r2SCAN predicts that Ti₃Rh₄Cu (#166) has an interband ε2 at 3 eV of 29 and an interband ε2 at 5 eV of 11.

r2SCAN predicts that Nb₂W₃Mo (#74) has an interband ε2 at 0.5 eV of 39, an interband ε2 at 0.75 eV of 32, an interband ε2 at 1 eV of 29, an interband ε2 at 1.25 eV of 32, an interband ε2 at 1.5 eV of 30 and an interband ε2 at 2 eV of 22.

r2SCAN gives La2YIn3 (P4/mmm) an interband ε2 at 3 eV of 8.8 and an interband ε2 at 5 eV of 5.2.

r2SCAN predicts that Zr₂Zn₂InGa (#187) has an interband ε2 at 0.5 eV of 35, an interband ε2 at 0.75 eV of 26, an interband ε2 at 1 eV of 28, an interband ε2 at 1.25 eV of 26, an interband ε2 at 1.5 eV of 21 and an interband ε2 at 2 eV of 18.